crystal & space group & case & method & remark & result \\
\hline
a-InGaZnO$_{4}$ cooled at a rate of 270 × 10¹² K/s & - & O atom (bonded to 2 In and 2 Zn; 3.89 Å from the defect) at an O vacancy holding two H (charge +2; as one H on metal and a hydroxyl; the missing O was bonded to 2 Ga and 1 Zn; nearest metals Ga at 1.8 Å, Zn at 1.9 Å, Ga at 2.4 Å, In at 2.8 Å and Zn at 3.6 Å) & LAK on r2SCAN geometries & such values missed their lab check; a learned potential made the glass; includes a lasting rearrangement of the glass & NQCC C_Q for ¹⁷O -2.93 MHz \\
the gas-phase dissociative ionization e⁻ + HfF2Cl → HfF2 + Cl⁺ + 2 e⁻ & - & - & r2SCAN-D4//ωB97X-D3(BJ) & not checked against measurements; the spin-orbit correction may lower a closed shell slightly too much & thermochemical reaction threshold ΔE(0 K) 18.40 eV \\
a fault with a vector of about [0.6 -0.7 0.5], which began as the Ir-rich antiphase boundary on (2 1 0) with displacement vector 1/2[1 -1 1] in CsCl-type IrAl & - & - & PBEsol + spin-orbit coupling + Landauer transport & the same calculation in r2SCAN missed its lab check on pure metals' clean boundaries; it slid to another displacement vector as it relaxed & RA product 6.59 fΩ m²; average electron reflection coefficient 67.2 %; ballistic Landauer conductance per unit area 0.1019 ×10¹⁵ S/m² \\
(-111)-oriented monoclinic HfO$_{2}$ after surface hydroxylation (2.3 × 10¹⁴ terminal and 2.3 × 10¹⁴ bridging OH groups/cm²) & - & C atom (bonded to 3 H and N; one of 8 alike) of intact adsorbed Zr(NMe2)4, surface coverage 0.76 nm⁻² & r2SCAN ΔSCF on r2SCAN+rVV10 geometries & its lab check passed, but had no case like this; at best metastable, as a reacted form is lower & C 1s core ionization energy (relative to the vacuum level of the surface with no adsorbate, calibrated using one experimental peak) 290.08 eV \\
adsorbed CCHCHC on Rh(111) with preadsorbed N at 4.0 atoms/nm² & - & periodic surface cell of 1.01 square nanometres & r2SCAN+rVV10//rev-vdW-DF2 & the same calculation in rev-vdW-DF2 missed its lab check on clean surfaces; the slab's lower magnetic state isn't used & reaction energy of formation from gaseous CH$_{4}$ and gaseous H$_{2}$ 5.10 eV; shift in adsorption energy vs. the clean surface (positive if weaker) 0.77 eV \\
Ta(NMe2)5 adsorbed on TiN(111), with a full layer of O in the places of the next N, and H on one O in three & - & 0.62 intact molecules per nm² & rev-vdW-DF2 & not checked against measurements; an idealized termination; at best metastable, as a reacted form is lower in r2SCAN+rVV10 & ΔE$_{ads}$ (negative means binding) -0.81 eV \\
methylated a-SiO$_{2}$ (SiOCH model) with 2.8 Si-CH$_{3}$ and 1.4 OH per nm² & - & reaction Ru(tmm)(CO)3 → Ru(tmm)(CO)2* + CO (Ru(tmm)(CO)3 = tricarbonyl(trimethylenemethane)ruthenium), 1.45 nm² periodic slab model & r2SCAN+rVV10 & one patch of a glass that a learned potential made; the slab may have a lower form & atoms-in-molecules (AIM) charge of the reacting O atom at the transition state -1.46 e; atoms-in-molecules (AIM) charge of the reacting Ru atom at the transition state 0.86 e; atoms-in-molecules (AIM) charge of the reacting C atom at the transition state 1.08 e \\
orthorhombic Si$_{2}$CN$_{4}$ & Aea2 & interstitial hydrogen & HSE & a lower state may be missing; the host's gap may be too narrow & (+1/-1) transition level above the valence band 2.81 eV; (+1/-1) transition level below the conduction band 3.00 eV \\
In-Ga-Zn oxide (amorphous, 1:1:4 metal atomic ratio) & - & In atom (neighbours O at 2.11, 2.18, 2.18, 2.23, 2.25 and 2.35 Å; nearest metal Zn at 3.03 Å; 4.49 Å from the defect) at an O vacancy (charge +1; the missing O was bonded to 4 Zn; nearest metals Zn at 1.8 Å, Zn at 1.9 Å, Zn at 2.0 Å, Zn at 2.3 Å and Ga at 3.5 Å) & r²SCAN & a learned potential made the glass; this form is never the stable one in HSE06 & integrated s spin density within the atom's PAW sphere 0.001 electrons; p-orbital spin population in the atom's PAW sphere 0.000 electrons; d spin density integrated over the atom's PAW sphere 0.000 electrons \\
clean Ru(0001) & - & Si atom (in BrSi; bonded to Br, and to 3 Ru of the surface) of reacted SiBr4 (split into BrSi (on Ru) and 3 × Br (on Ru)), surface coverage 0.99 nm⁻² & PBEsol ΔSCF on r2SCAN+rVV10 geometries & its lab check passed, but had no case like this; other products may be lower & Si 2p3/2 core-level binding energy (CLBE, Fermi-level reference, aligned to one measured peak) 99.43 eV \\
hexagonal SiC & P6$_{3}$mc & slip by 1/3[2-1-10] on (0001), 4H polytype, slip between the widely spaced planes (shuffle set), 2% biaxial tensile in-plane strain & HSE06 on r2SCAN geometries & not checked against measurements & unstable stacking energy, atoms relaxed laterally as well as along the fault normal 4137 mJ/m² \\
single Li atom on freestanding 1H-MoS$_{2}$ monolayer with two adjacent S vacancies in the top S layer & - & - & RPBE on r2SCAN+rVV10 geometries & the same calculation in r2SCAN+rVV10 missed its lab check & adsorption energy at the most stable site, relative to the isolated atom (positive = bound) 2.38 eV; relative energy of the permeation transition state (reference: isolated atom) 2.11 eV; energy at the global minimum site vs. adatom on the pristine sheet -0.97 eV; energy relative to an adatom on the pristine sheet at the transition state for passing through 3.52 eV \\
tetragonal HfSiO$_{4}$ & I4$_{1}$/amd & oxygen–hafnium divacancy, charge -3, spin 1/2, about Cs symmetry, nucleus: Hf with 8 O at 2.11 to 2.26 Å, 3.65 Å from the atom with the most spin & PBEsol on HSE06 geometries & - & site spin magnetisation (Voronoi-cell integration) 0.014 electrons \\
wurtzite-type GaN with lanthanum substituted on 33.3% of the cation sites & - & (0001) growth plane, 0% biaxial strain, one quasi-random Ga$_{32}$La$_{16}$N$_{48}$ simulation cell, free of domain walls & r2SCAN+rVV10 & - & clamped-ion piezoelectric constant e33 -1.01 C/m²; internal-strain contribution to the piezoelectric constant e33 2.06 C/m²; clamped-ion elastic modulus C33 308 GPa \\
monoclinic ZrO$_{2}$ & P2$_{1}$/c & substitutional hydrogen on the oxygen site, Wyckoff position 4e, coordinated by 3 Zr and 1 O at an average distance of 2.21 Å & DD-RSH-CAM & - & H–Zr nearest-neighbour bond length for charge +1 2.13 Å; magnitude of the H displacement from its lattice site for defect charge +1 0.06 Å; H–Zr nearest-neighbour bond length for charge 0 2.12 Å; magnitude of the H displacement from its lattice site for defect charge 0 0.07 Å; H–Zr nearest-neighbour bond length for charge -1 2.06 Å; magnitude of the H displacement from its lattice site for defect charge -1 0.32 Å \\
insertion MoOCl$_{3}$(g) + SiCl$_{2}$(g) → MoO(SiCl$_{3}$)Cl$_{2}$(g) & - & - & ωB97X-D3(BJ) & - & transition-state entropy at 298 K and 1 bar (relative to the separated reactants, doublet path, step 2 of 2) -190.1 J/(mol K); zero-point contribution to the transition-state enthalpy (relative to the separated reactants, doublet path, step 2 of 2) 5.7 kJ/mol \\